Computed values

[r2SCAN] (112) twin interface in C54-phase TiSi₂, with a the shortest axis and c the longest: minimum Si-Si internuclear distance = 2.33 Å, minimum Si-Ti distance = 2.49 Å, minimum Ti-Ti internuclear distance = 2.97 Å
[r²SCAN+rVV10//rev-vdW-DF2] BO* dissociation to B* and O* on the Si-terminated TaSi₂(101̄2) surface (remark: not checked against measurements; the surface itself rearranges): reaction energy for separately adsorbed reactants and products = -0.66 eV
[HSE06 ΔSCF] a-Al₂O₃/a-In₃GaZn₂O₈ stack, added Sn atom (bonded to 6 O at 2.03 to 2.12 Å; 6.6 Å into the amorphous In3GaZn2O8 from the interface) at Sn on In's site with added H (charge +2; 7.1 Å into the amorphous In3GaZn2O8 from the interface) in a stack (remark: atoms' shifts narrowly missed their lab check; one small model of the interface): Sn 3d5/2 binding energy relative to the valence band maximum of amorphous In₃GaZn₂O₈, calibrated to one measured peak = 484.72 eV
[HSE06 on r²SCAN geometries] amorphous oxide with a metal composition of In:Ga:Zn = 1:3:6, Zn atom (bonded to 4 O; 2.63 Å from the defect) at interstitial H (charge -1; as H on metal; nearest metals Ga at 1.6 Å, Ga at 2.3 Å, Zn at 2.6 Å, Zn at 3.1 Å and Zn at 3.3 Å) (remark: such values missed their lab check; a learned potential made the glass; usually not the lowest form at this charge): zinc-67 quadrupolar coupling C_Q = -18.2 MHz